Calculated properties

r2SCAN+rVV10 gives barium strontium zinc sulfide (BaSrZnS3) (space group #62) a maximum phonon frequency of 336 cm⁻¹, a highest LO phonon frequency at Γ of 336 cm⁻¹, an average phonon wavenumber of 168 cm⁻¹, a Debye temperature from the mean phonon frequency of 322 K, a largest gap in the vibrational density of states (VDOS) of 0 cm⁻¹ and an energy of zero-point lattice vibrations of 31.3 meV atom⁻¹.

r2SCAN predicts that Y3SbO3 (space group #12) has a maximum phonon frequency of 592 cm⁻¹, a highest LO phonon frequency at Γ of 590 cm⁻¹, an average phonon wavenumber of 250 cm⁻¹, a Debye temperature from the mean phonon frequency of 481 K, a largest gap in the vibrational density of states (VDOS) of 0 cm⁻¹ and an energy of zero-point lattice vibrations of 46.6 meV atom⁻¹.

r2SCAN predicts that barium gold fluoride (BaAu2F8) (space group #97) has a maximum phonon frequency of 635 cm⁻¹, a highest LO phonon frequency at Γ of 635 cm⁻¹, an average phonon wavenumber of 251 cm⁻¹, a Debye temperature from the mean phonon frequency of 482 K, a largest gap in the vibrational density of states (VDOS) of 275 cm⁻¹ and an energy of zero-point lattice vibrations of 46.7 meV atom⁻¹.

Experiment gives Ni2TaAl (Fm-3m) a Debye temperature of 299 K (Heusler). r2SCAN gives L21 Ni2TaAl a maximum phonon frequency of 324 cm⁻¹, an average phonon wavenumber of 175 cm⁻¹, a Debye temperature from the mean phonon frequency of 335 K, a largest gap in the vibrational density of states (VDOS) of 123 cm⁻¹, an energy of zero-point lattice vibrations of 32.5 meV atom⁻¹ and a cv at 298 K of 0.286 J g⁻¹ K⁻¹.

r2SCAN gives Na2WTe4O12 (space group C2/c) a maximum phonon frequency of 925 cm⁻¹, a highest LO phonon frequency at Γ of 925 cm⁻¹, an average phonon wavenumber of 332 cm⁻¹, a Debye temperature from the mean phonon frequency of 637 K, a largest gap in the vibrational density of states (VDOS) of 58 cm⁻¹ and an energy of zero-point lattice vibrations of 61.7 meV atom⁻¹.

r2SCAN gives Pu(SeO3)2 (space group #14) a maximum phonon frequency of 858 cm⁻¹, a highest LO phonon frequency at Γ of 857 cm⁻¹, an average phonon wavenumber of 346 cm⁻¹, a Debye temperature from the mean phonon frequency of 663 K, a largest gap in the vibrational density of states (VDOS) of 76 cm⁻¹ and an energy of zero-point lattice vibrations of 64.3 meV atom⁻¹.

r2SCAN+U predicts that barium manganese fluoride (BaMnF5) (space group #19) has a maximum phonon frequency of 655 cm⁻¹, a highest LO phonon frequency at Γ of 655 cm⁻¹, an average phonon wavenumber of 254 cm⁻¹, a Debye temperature from the mean phonon frequency of 487 K, a largest gap in the vibrational density of states (VDOS) of 96 cm⁻¹ and an energy of zero-point lattice vibrations of 47.2 meV atom⁻¹.

In experiments on FeF2 (P42/mnm), the Debye temperature is 298 K (powder, bulk sample, from Mössbauer data, Mössbauer spectroscopy). r2SCAN+U predicts that rutile FeF2 has a maximum phonon frequency of 533 cm⁻¹, a highest LO phonon frequency at Γ of 533 cm⁻¹, an average phonon wavenumber of 258 cm⁻¹, a Debye temperature from the mean phonon frequency of 495 K, a largest gap in the vibrational density of states (VDOS) of 0 cm⁻¹ and an energy of zero-point lattice vibrations of 48.0 meV atom⁻¹.

r2SCAN gives BaIrIn2 intermetallic (space group #63) a maximum phonon frequency of 161 cm⁻¹, an average phonon wavenumber of 97 cm⁻¹, a Debye temperature from the mean phonon frequency of 186 K, a largest gap in the vibrational density of states (VDOS) of 0 cm⁻¹, an energy of zero-point lattice vibrations of 18.1 meV atom⁻¹ and a cv at 298 K of 0.175 J g⁻¹ K⁻¹.

r2SCAN gives cadmium oxide (CdO) (space group #186) (remark: may be too low, without LO-TO splitting) a maximum phonon frequency of 473 cm⁻¹.

r2SCAN predicts that strontium silver oxide (SrAg2O4) (space group #88) has a maximum phonon frequency of 646 cm⁻¹, a highest LO phonon frequency at Γ of 646 cm⁻¹, an average phonon wavenumber of 318 cm⁻¹, a Debye temperature from the mean phonon frequency of 611 K, a largest gap in the vibrational density of states (VDOS) of 77 cm⁻¹ and an energy of zero-point lattice vibrations of 59.2 meV atom⁻¹.

r2SCAN gives Ba2Cu2CoO2S2 (space group I4/mmm) a maximum phonon frequency of 557 cm⁻¹, a highest LO phonon frequency at Γ of 496 cm⁻¹, an average phonon wavenumber of 186 cm⁻¹, a Debye temperature from the mean phonon frequency of 357 K, a largest gap in the vibrational density of states (VDOS) of 0 cm⁻¹ and an energy of zero-point lattice vibrations of 34.7 meV atom⁻¹.